Simulation summary

According to r2SCAN, quasi-harmonic to first order, hexagonal Eu2IrGa3 [P63/mmc] has a r2SCAN-calculated average linear thermal expansivity at T = 300 K of 14.9 ×10⁻⁶ K⁻¹, an average linear thermal expansion coefficient from 300 to 1000 K calculated with r2SCAN of 15.2 ×10⁻⁶ K⁻¹, a r2SCAN Grüneisen parameter γ at 300 K of 1.64 and a constant-volume thermal pressure coefficient at 300 K from the r2SCAN functional of 3.39 MPa/K.
According to r2SCAN, quasi-harmonic to first order, cubic perovskite strontium ferrate(IV) [Pm-3m] has a r2SCAN-calculated average linear thermal expansivity at T = 300 K of 15.8 ×10⁻⁶ K⁻¹, an average linear thermal expansion coefficient from 300 to 1000 K calculated with r2SCAN of 17.5 ×10⁻⁶ K⁻¹, a r2SCAN Grüneisen parameter γ at 300 K of 2.40 and a constant-volume thermal pressure coefficient at 300 K from the r2SCAN functional of 7.39 MPa/K.
At the r2SCAN, quasi-harmonic to first order level, orthorhombic CaPdBi [Pnma] shows a r2SCAN-calculated average linear thermal expansivity at T = 300 K of 16.9 ×10⁻⁶ K⁻¹, an average linear thermal expansion coefficient from 300 to 1000 K calculated with r2SCAN of 17.4 ×10⁻⁶ K⁻¹, a r2SCAN Grüneisen parameter γ at 300 K of 1.88 and a constant-volume thermal pressure coefficient at 300 K from the r2SCAN functional of 3.15 MPa/K.
According to r2SCAN, quasi-harmonic to first order, tetragonal AgZn2AlS4 [I-42m] has a r2SCAN-calculated average linear thermal expansivity at T = 300 K of 6.9 ×10⁻⁶ K⁻¹, an average linear thermal expansion coefficient from 300 to 1000 K calculated with r2SCAN of 7.8 ×10⁻⁶ K⁻¹, a r2SCAN Grüneisen parameter γ at 300 K of 0.85 and a constant-volume thermal pressure coefficient at 300 K from the r2SCAN functional of 1.53 MPa/K.
At the r2SCAN, quasi-harmonic to first order level, zircon-type NbBO4 shows a r2SCAN-calculated average linear thermal expansivity at T = 300 K of 3.3 ×10⁻⁶ K⁻¹, an average linear thermal expansion coefficient from 300 to 1000 K calculated with r2SCAN of 4.9 ×10⁻⁶ K⁻¹, a r2SCAN Grüneisen parameter γ at 300 K of 0.94 and a constant-volume thermal pressure coefficient at 300 K from the r2SCAN functional of 2.63 MPa/K.
At the r2SCAN, quasi-harmonic to first order level, monoclinic Mg2Pd5 [C2/m] shows a r2SCAN-calculated average linear thermal expansivity at T = 300 K of 13.7 ×10⁻⁶ K⁻¹, an average linear thermal expansion coefficient from 300 to 1000 K calculated with r2SCAN of 14.2 ×10⁻⁶ K⁻¹, a r2SCAN Grüneisen parameter γ at 300 K of 2.10 and a constant-volume thermal pressure coefficient at 300 K from the r2SCAN functional of 5.40 MPa/K.
According to r2SCAN, quasi-harmonic to first order, orthorhombic perovskite gadolinium orthogallate has a r2SCAN-calculated average linear thermal expansivity at T = 300 K of 8.1 ×10⁻⁶ K⁻¹, an average linear thermal expansion coefficient from 300 to 1000 K calculated with r2SCAN of 9.5 ×10⁻⁶ K⁻¹, a r2SCAN Grüneisen parameter γ at 300 K of 1.59 and a constant-volume thermal pressure coefficient at 300 K from the r2SCAN functional of 4.64 MPa/K.
According to r2SCAN, quasi-harmonic to first order, rhombohedral Na6Ag7 [R-3m] has a r2SCAN-calculated average linear thermal expansivity at T = 300 K of 27.7 ×10⁻⁶ K⁻¹, a r2SCAN Grüneisen parameter γ at 300 K of 1.53, a constant-volume thermal pressure coefficient at 300 K from the r2SCAN functional of 2.81 MPa/K, a linear thermal expansion coefficient along the a axis at 300 K (r2SCAN) of 22.4 ×10⁻⁶ K⁻¹, a linear thermal expansion coefficient along the b axis at 300 K (r2SCAN) of 22.4 ×10⁻⁶ K⁻¹ and a c-axis CTE at 300 K (r2SCAN) of 38.4 ×10⁻⁶ K⁻¹.
At the r2SCAN, quasi-harmonic to first order level, hexagonal CaNi4B [P6/mmm] shows a r2SCAN-calculated average linear thermal expansivity at T = 300 K of 11.3 ×10⁻⁶ K⁻¹, an average linear thermal expansion coefficient from 300 to 1000 K calculated with r2SCAN of 12.4 ×10⁻⁶ K⁻¹, a r2SCAN Grüneisen parameter γ at 300 K of 1.63 and a constant-volume thermal pressure coefficient at 300 K from the r2SCAN functional of 4.90 MPa/K.
At the r2SCAN, quasi-harmonic to first order level, monoclinic Th2C2As [C2/c] shows a r2SCAN-calculated average linear thermal expansivity at T = 300 K of 6.3 ×10⁻⁶ K⁻¹, an average linear thermal expansion coefficient from 300 to 1000 K calculated with r2SCAN of 6.6 ×10⁻⁶ K⁻¹, a r2SCAN Grüneisen parameter γ at 300 K of 1.18 and a constant-volume thermal pressure coefficient at 300 K from the r2SCAN functional of 1.98 MPa/K.
At the r2SCAN, quasi-harmonic to first order level, cubic Eu3SnO [Pm-3m] shows a r2SCAN-calculated average linear thermal expansivity at T = 300 K of 14.0 ×10⁻⁶ K⁻¹, an average linear thermal expansion coefficient from 300 to 1000 K calculated with r2SCAN of 14.3 ×10⁻⁶ K⁻¹, a r2SCAN Grüneisen parameter γ at 300 K of 1.45 and a constant-volume thermal pressure coefficient at 300 K from the r2SCAN functional of 2.33 MPa/K.
At the r2SCAN, quasi-harmonic to first order level, Mn4Sb3As [P-6m2] shows a r2SCAN-calculated average linear thermal expansivity at T = 300 K of 19.7 ×10⁻⁶ K⁻¹, a r2SCAN Grüneisen parameter γ at 300 K of 1.59 and a constant-volume thermal pressure coefficient at 300 K from the r2SCAN functional of 3.08 MPa/K.